Task: estimate the r2SCAN+rVV10 result for a free-standing (100) film of 8 cation layers cut from tetragonal (P42/nmc) HfO2 (indexed on a 3.6 × 3.6 × 5.2 Å cell, with 3 H2O taken up on each face per 37 Å² cell) (remark: the same calculation in HSE06 missed its lab check; it may have no barrier to the lower form; some molecules are loosely bound and turn easily; sensitive to the arrangement of H; only metastable; the k-mesh can miss a band edge).
Answer: ionisation energy (from the bulk band edge, mean of both faces) 6.55 eV

Q: What does r2SCAN+rVV10 give for a free-standing (010) film of 6 cation layers cut from non-polar orthorhombic (Pbcn) Hf0.5Zr0.5O2 (indexed on a 4.9 × 5.7 × 5.2 Å cell, Hf and Zr in alternate planes, bare) (remark: the same calculation in HSE06 missed its lab check; the k-mesh can miss a band edge)?
A: The ionisation energy (from the bulk band edge, face with the higher vacuum level) is 8.03 eV and the ionisation energy (from the bulk band edge, face with the lower vacuum level) is 7.70 eV.